Calculated properties

At the ωB97X-D3(BJ) level, gaseous Sc(NMe2)2(OH) (name: bis(dimethylamido)(hydroxo)scandium) shows a zero-point energy of 4.775 eV.
At the RPBE//rev-vdW-DF2 level, Al(C$_2$H$_5$)F(ads) → Al(C$_2$H$_5$)(ads) + F(ads) on Al-terminated Ni$_2$Al$_3$(10$\bar{1}$1) (remark: this method puts whole depositions too far uphill) shows a reaction energy (each species adsorbed separately) of -0.35 eV.
According to HSE06 on r2SCAN geometries, an O atom (bonded to 2 In and 1 Ga; 2.42 Å from the defect) at interstitial H (charge +1; as a hydroxyl; nearest metals Zn at 2.3 Å, In at 2.6 Å, In at 2.6 Å, In at 2.6 Å and In at 3.0 Å) in amorphous In-Ga-Zn-O (In:Ga:Zn = 3:1:1) (remark: such values missed their lab check; a learned potential made the glass; the structure isn't a minimum in HSE06; includes a lasting rearrangement of the glass; the sign means little, as η is near 1) has a quadrupole coupling C_Q of ¹⁷O of 4.93 MHz.
At the HSE06 on r2SCAN+rVV10 geometries level, C-doped m-Hf$_{0.5}$Zr$_{0.5}$O$_2$ (P21/c), 1.56% of anion sites substituted, with 1.56% compensating O vacancies (zero stress, one Hf$_{16}$Zr$_{16}$CO$_{62}$ special quasirandom structure (SQS)) (remark: not checked against measurements) shows a highest filled level relative to the polar Pca21 phase's (aligned at the anions) of -0.03 eV and a lowest empty level relative to the polar Pca21 phase's (aligned at the anions) of -0.04 eV.
According to G0W0@ωB97X-D3(BJ)//ωB97X-D3(BJ), gaseous Cr(acac)2 (name: bis(acetylacetonato)chromium) (remark: not checked against measurements) has a binding energy of occupied level 13 (counted from the highest, with levels of like energy grouped) of 12.6 eV, a binding energy of occupied level 14 (counted from the highest, with levels of like energy grouped) of 13.0 eV, a binding energy of occupied level 15 (counted from the highest, with levels of like energy grouped) of 13.5 eV, a binding energy of occupied level 16 (counted from the highest, with levels of like energy grouped) of 13.6 eV, a binding energy of occupied level 17 (counted from the highest, with levels of like energy grouped) of 14.1 eV and a binding energy of occupied level 18 (counted from the highest, with levels of like energy grouped) of 14.2 eV.
At the DFT-HSE06 level, a cobalt dopant on a titanium site in anatase titanium dioxide (charge -1, spin 2, about Cs symmetry, nucleus: O with 2 Ti at 1.87 to 1.88 Å and 1 Co at 2.09 Å, 2.09 Å from the atom with the most spin) shows a net p spin on the atom (in its PAW sphere) of 0.078 electrons.
At the r2SCAN+rVV10 level, a shorted Hf$_{0.5}$Zr$_{0.5}$O$_2$ FeCAP (Pca21 phase, (001) orientation) with RuAl(110) on both sides (8 cation planes thick, ordered alloy, CsCl-type RuAl strained to fit the film, abrupt single-domain model, polarization counted from cubic fluorite, with 1/2 O removed and 1/2 F added for each outermost cation at its top interface, polarized away from the top interface, at the interface that the polarization points toward) (remark: not checked against measurements; the film reconstructed here) shows an areal density of contacts from the film's Zr to the electrode's Ru of 7.6 per nm², a shortest length of contacts from the film's Zr to the electrode's Ru of 2.48 Å, a mean length of contacts from the film's Zr to the electrode's Ru of 3.03 Å, an areal density of contacts from the film's Hf to the electrode's Ru of 6.3 per nm², a shortest length of contacts from the film's Hf to the electrode's Ru of 2.59 Å and a mean length of contacts from the film's Hf to the electrode's Ru of 2.97 Å.
At the DFT-r2SCAN level, an In atom (bonded to 6 O; 2.64 Å from the defect) at interstitial H (charge -1; as a hydroxyl; nearest metals Ga at 2.3 Å, In at 2.6 Å, In at 2.8 Å, Ga at 3.0 Å and In at 3.3 Å) in amorphous In-Ga-O with In:Ga = 3:1 (remark: not checked against measurements; a learned potential made the glass; the structure isn't a minimum in HSE06; it may ionize in a larger cell; metals trap two of the electrons, and in HSE06 such forms are almost never as stable as charge +1; includes a lasting rearrangement of the glass; without the cell's charged background, about 0.2 eV higher per unit of positive charge; with the core hole its sign may differ) shows an initial-state In 1s binding-energy shift (relative to its element's mean in the defect-free film) of 0.09 eV and an initial-state In 1s binding-energy shift (relative to the same atom without the defect) of 0.17 eV.
At the binary-encounter-Bethe (BEB) theory on G0W0 levels//ωB97X-D3(BJ) level, gaseous Zr(NH2)2 (name: diamidozirconium) (remark: not checked against measurements; a ground state's spin is unsure; spin-contaminated) shows a peak total electron-impact ionization cross section of 12.6 Å² and an electron energy at the peak of the ionization cross section of 62 eV.
According to PBEsol on HSE06 geometries, the nitrogen-phosphorus pair ($\mathrm{N_{O}}$–$\mathrm{P_{Si}}$) in hafnon (hafnium silicate) (spin-1/2 center with charge -1 and roughly C1 symmetry) (remark: this charge is never the stable one; not a gapped ground state in this method) has a net spin on all the Hf atoms of 0.70 electrons, a net spin on all the N atoms of 0.00 electrons, a net spin on all the O atoms of 0.25 electrons, a net spin on all the P atoms of 0.01 electrons and a net spin on all the Si atoms of 0.03 electrons.
According to LC-ωPBE-D3(BJ)/SMD//B3LYP-D4, HOCl-induced Ge–Ge bond oxidation in a GeH$_2$(GeH$_3$)-GeH$_3$ cluster modeling elemental Ge under aqueous conditions (+3 explicit H2O, 1 M etchant, 1-step oxidation) (remark: this method missed its lab check; B3LYP-D4 and ωB97M-V disagree, so the saddle may be misplaced; only the oxidant's O transfer was searched, and its Cl transfer may be much faster; ωB97M-V's barriers for Ge and SiGe are far above those from measured etch rates) has a log10 of the Eyring rate per bond in s⁻¹ (25 °C, 1 mol/L of etchant) of -17.2.
According to r2SCAN molecular dynamics, the antimony recoil atom in gallium antimonide (F$\bar{4}$3m) (PKA bonded to 4 Ga, 144-atom supercell, T = 0 K, recoil about 3° off [111] and 68° from the direction to a bonded neighbor, impact parameter 2.3 Å with the Ga atom 4.5 Å ahead) has a farthest excursion of the struck atom (after a recoil of 14.3 eV) of 5.84 Å.